Sc3InN4 (Cmmm)
functional: HSEsol
calculated widest gap near the Fermi level: 1.785 eV
calculated gap between filled and empty levels: 1.785 eV

Nb4SiCN2 (I4/mmm, #139)
functional: SCAN
remark: doubtful: it includes the strain energy of another functional's geometry
energy of formation: -0.45 eV/atom

Na2PdAs2 (Cmcm, #63)
functional: DFT (PBEsol)
volume: 22.3 Å³/atom

Tl2SnCl6 (Fm-3m), (111) surface, 17.8 Å film
functional: HSE06@PBE
calculated smallest direct gap: 3.836 eV

TiPtSe2Te2 (Pm, #6), two-dimensional crystal, 2 layers
functional: DFT-LDA
calculated band gap: 0.00 eV

ordered Sb2S1.5Te1.5, neutral point defect Sb_S (6-fold site) in a sheet, 20-atom cell
functional: r2SCAN+D3(BJ)
work function: 5.27 eV

C15 CaAl2 (Fd-3m, #227), neutral point defect V_Ca, 24-atom cell
functional: revTPSS
density of states within about 0.4 eV of the Fermi level: 0.538 states/eV per atom

CoNiSi4 (R-3m, #166), point defect Ru_Co, 1 in 4
functional: revPBE
density of states within about 0.4 eV of the Fermi level: 0.260 states/eV per atom

AuReO4 (I41/a)
functional: MACE-MPA-0 (machine-learned potential)
energy of formation: -1.15 eV/atom

CoNiAl2 (P4/mmm), (110) surface, 8.2 Å film
functional: DFT-LDA
density of states within about 0.2 eV of the Fermi level: 0.524 states/eV per atom
largest spin moment on one atom: 0.000 μB

PdCo3Ni3AgIn4 (Pm, #6)
functional: SevenNet-0 (machine-learned potential)
energy of formation: 0.08 eV/atom

(11-20)-oriented B2NP surface (P3m1, #156), 7.2 Å film
functional: DFT (PBE)
surface energy: -0.06 J/m2